At the HSE06 level, CaFePC (space group P4/nmm, No. 129) shows a net magnetic moment μ of 0.31 μB per atom. At the HSE06 level, FePt$_2$ (space group I4$_1$/amd, No. 141) shows a net magnetic moment μ of 1.38 μB per atom. According to HISS, a (001) film of FeCoNi (thickness ≈ 11 Å, indices referred to the ordered cell, Al substituted for the outermost Fe) has a net magnetic moment μ of 1.51 μB per atom. At the HSE06 level, HfFe$_5$ (space group F$\bar{4}$3m, No. 216) shows a net magnetic moment μ of 2.05 μB per atom. At the vdW-DF2 level, the (11-20) surface of MnNi3Ga2 (space group P-3m1) (8.1 Å film) shows a net magnetic moment μ of 0.69 μB per atom. At the GGA-PBEsol level, the Co$_2$PtNiAl$_2$(110) surface (space group P4mm, No. 99) (slab thickness = 5.9 Å) shows a net magnetic moment μ of 0.29 μB per atom. According to r²SCAN, the Zr$_3$TiVN$_5$(010) surface (space group Imm2, No. 44) (slab thickness = 4.4 Å) (remark: not the ground state) has a net magnetic moment μ of 0.20 μB per atom. At the HSE06 level, the NbRhSb(110) surface (space group F$\bar{4}$3m, No. 216) (slab thickness = 4.3 Å) shows a net magnetic moment μ of 0.33 μB per atom. According to HISS, the (001) surface of TiVO4 (space group P21/m) (17.9 Å film) has a net magnetic moment μ of 0.17 μB per atom. At the GGA-PBEsol level, the K$_2$VCl$_3$F(010) surface (space group Immm, No. 71) (slab thickness = 12.2 Å) (remark: not the ground state) shows a net magnetic moment μ of 0.43 μB per atom. At the LDA level, the (311) surface of MoO2 (space group Fm-3m) (8.9 Å film) (remark: doubtful) shows a net magnetic moment μ of 0.20 μB per atom. At the GGA-PBEsol level, the (100) surface of IrRhCo2 (space group I-4m2) (7.2 Å film) shows a net magnetic moment μ of 0.86 μB per atom. At the HISS level, the Sc$_4$FeCo$_3$(100) surface (space group I4/mmm, No. 139) (slab thickness = 8.7 Å) (remark: doubtful) shows a net magnetic moment μ of 0.38 μB per atom. At the HSE06 level, the Ir$_2$Co$_3$(110) surface (space group I4/mmm, No. 139) (slab thickness = 5.6 Å) shows a net magnetic moment μ of 1.55 μB per atom. According to LDA, the CoPt$_2$(001) surface (space group Cmcm, No. 63) (slab thickness = 3.8 Å) has a net magnetic moment μ of 0.91 μB per atom. At the TM level, the (11-20) surface of MoCoNi (space group P3m1) (6.5 Å film) shows a net magnetic moment μ of 0.53 μB per atom.